Formula & Space group & Case & Functional & Remark & Result \\
\hline
ilmenite sodium metaniobate & - & +1% (0001) biaxial strain & SevenNet-l3i5 (machine-learned potential) & - & energy relative to the unstrained structure 2.122 meV atom⁻¹; mean in-plane normal stress in the tension-positive convention 2.504 GPa \\
WCo3Al2 & P4/mmm, No. 123 & -0.75% (001) biaxial strain & HSE06 & - & lowest optical phonon frequency at Γ (imaginary shown as negative) 123.5 cm⁻¹ \\
AuInS2 & R-3m, No. 166 & - & PBEsol & - & bulk modulus K 67 GPa \\
LaThSe4Cl4 & C2, No. 5 & - & optPBE-vdW & - & volume 31 Å^3/atom \\
Ti2WNbC4 & P4mm & - & PBEsol & without LO-TO splitting & highest phonon wavenumber at q = 0 (without LO–TO splitting) 676 cm⁻¹ \\
Be4SeO7 & F-43m & - & HSE06 & - & calculated Eg 2.0 eV \\
Mg2Ag4Si2SeS7 & Pm, No. 6 & - & r2SCAN & doubtful & mh* (harmonic average over directions) 0.859 m0 \\
In3As2 & R-3m, No. 166 & constrained to the Sc3As2 lattice & r2SCAN+D3(BJ)+SOC & - & electronic DOS in a window of about ±0.2 eV centered on the Fermi energy 0.365 states/eV per atom \\
potassium calcium bromide & Cmcm, No. 63 & - & HSE06 & - & calculated Eg 5.6 eV \\
Hg2SSe & P-4m2, No. 115 & - & PET-MAD-S 1.6 (machine-learned potential) & - & volume 28 Å^3/atom \\
SrCaAu2 & Amm2, No. 38 & - & PBEsol & - & Voigt-Reuss-Hill Poisson ratio ν_VRH 0.316; longitudinal sound velocity vl (polycrystalline) 3.030 km/s; isotropic aggregate VS 1.572 km/s; Debye temperature ΘD from the average sound velocity 175.7 K \\
SnZr3STe7 & P3m1, No. 156 & -3.6% (0001) biaxial strain & rVV10 & - & volume 30 Å^3/atom \\